Calculated properties

1. BaLuCuS2Te (#63): PET-OMAD-S (machine-learned potential) ΔEf -1.44 eV/atom
2. Ti4N3 (R-3m): GFN1-xTB (tight binding) modulus of rigidity (Hill average) 95.78 GPa, Young's modulus (Voigt–Reuss–Hill average) 250.7 GPa, elastic tensor component C11 351.9 GPa, elastic tensor component C12 153.3 GPa, elastic tensor component C13 150.4 GPa, elastic tensor component C33 352.0 GPa
3. CsMnNiCl6 (#149): r²SCAN magnetic moment per atom 0.67 μ_B/atom
4. MnCr2GeSe6 (#146): MACE-MPA-0 (machine-learned potential) atomic volume 21.1 A^3/atom
5. MoGaO4 (#65): BEEF-vdW ΔEf -1.86 eV/atom
6. ScInSe2 (#166), on the lattice of DyInSe2: SevenNet-0 (machine-learned potential) modulus of rigidity (Hill average) 14.61 GPa, Young's modulus (Voigt–Reuss–Hill average) 37.66 GPa, elastic tensor component C11 51.24 GPa, elastic tensor component C12 15.46 GPa, elastic tensor component C13 19.09 GPa, elastic tensor component C33 58.17 GPa
7. MgZnZr2P4O16 (#12): HSE theoretical Eg^dir 5.394 eV
8. bcc antimony: vdW-DF electronic DOS in a window of about ±0.2 eV centered on the Fermi energy 0.710 states/eV per atom, mean Fermi velocity ⟨vF⟩ 12.69 10⁵ m/s
9. Ti2Cu2Co2ZnAl (P-4m2): r²SCAN crystallographic density Dx 7.126 g/cc, mean nearest-neighbour (NN) spacing 2.525 angstrom, unit-cell parameter a 4.148 angstrom, unit cell dimension c 5.866 angstrom, ⟨dNN⟩ (Cu site, 8-fold coordination) 2.540 angstrom
10. Ca7In3O2 (#65): r²SCAN atomic volume 23.7 A^3/atom
11. HfFeRhIn (#216): SCAN atomic volume 15.6 A^3/atom
12. Hg3Be2S5 (#160), -3% uniaxial strain along [0001], other dimensions held: GGA-PBEsol orientationally averaged effective hole mass (harmonic average) 0.186 m0, total energy per atom referenced to zero strain 9.707 meV atom⁻¹, axial stress under uniaxial loading (tensile positive) -5.021 GPa
13. Mg3TeSe2 (#71), -2% biaxial strain in the (010) plane: OFR2 electron band mass 0.28 m0
14. MgB2S4 (#87): r²SCAN bulk modulus K 42 GPa
15. Ta8NbV5 (#6), -2% uniaxial strain along [100]: r²SCAN electronic DOS in a window of about ±0.4 eV centered on the Fermi energy 1.400 states/eV per atom, total energy per atom referenced to zero strain 2.069 meV atom⁻¹, axial stress under uniaxial loading (tensile positive) -1.988 GPa
16. YScO4 (#8), -0.5% biaxial strain in the (001) plane: GGA-PBEsol orientationally averaged effective hole mass (harmonic average) 1.862 m0, total energy per atom referenced to zero strain 0.563 meV atom⁻¹, mean in-plane stress σ∥ (positive = tensile) -1.343 GPa
17. AlGa4PAs4 (#160): PET-MAD-S 1.6 (machine-learned potential) modulus of rigidity (Hill average) 41.79 GPa, Young's modulus (Voigt–Reuss–Hill average) 103.8 GPa, elastic tensor component C11 130.6 GPa, elastic tensor component C12 39.17 GPa, elastic tensor component C13 31.02 GPa, elastic tensor component C33 139.9 GPa
18. Ga2IBr (C2/m), -0.8% biaxial strain in the (001) plane: rev-vdW-DF2 theoretical Eg^dir 0.395 eV
19. TiPtGe (#131): r²SCAN crystallographic density Dx 9.715 g/cc, mean nearest-neighbour (NN) spacing 2.599 angstrom
20. C15 ScNi2: PBEsol+SOC electronic DOS in a window of about ±0.2 eV centered on the Fermi energy 0.713 states/eV per atom
21. Os2Fe4GaSn (Amm2), +2.4% biaxial strain in the (010) plane: MACE-MPA-0 (machine-learned potential) total energy per atom referenced to zero strain 11.93 meV atom⁻¹, mean in-plane stress σ∥ (positive = tensile) 5.718 GPa
22. TiSeS4 (P2/m), -1.2% biaxial strain in the (100) plane: rev-vdW-DF2 theoretical band gap 0.55 eV
23. BaCo2H6 (#191): GGA-PBEsol atomic volume 9.6 A^3/atom
24. InGaSSe (#31), -1% biaxial strain in the (001) plane: LDA (remark: doubtful: it relaxed to a cell whose proportions differ from the given one's by over 8%) orientationally averaged effective hole mass (harmonic average) 0.330 m0, total energy per atom referenced to zero strain 1.042 meV atom⁻¹, mean in-plane stress σ∥ (positive = tensile) -0.775 GPa
25. BaPt2Ge (P63/mmc): HISS atomic volume 23.5 A^3/atom
26. Cs3In3P2 (#166): LDA theoretical band gap 0.00 eV
27. MgCo2AsP (#42), Fmm2 order: TM electronic DOS in a window of about ±0.4 eV centered on the Fermi energy 0.447 states/eV per atom, spin polarization P close to the Fermi level 15.79 %, max. atomic spin moment ms 0.551 μB
28. NaAgC2 (#131): PET-OMAD-S (machine-learned potential) lowest zone-center optical phonon frequency (negative if imaginary) -80.52 cm⁻¹
29. MnCo2Pb (#225), -0.75% uniaxial strain along [001]: GGA-PBEsol magnetic moment per atom 1.28 μ_B/atom
30. MgBe4SSe4 (#160): GGA-PBEsol electron band mass 0.37 m0
31. C16H10HgN4O2 (#2), at 2 GPa: r²SCAN+D3(BJ) electron band mass 0.74 m0
32. Mn2Au3 (#139): BEEF-vdW (remark: doubtful: it includes the strain energy of another functional's geometry) ΔEf -0.07 eV/atom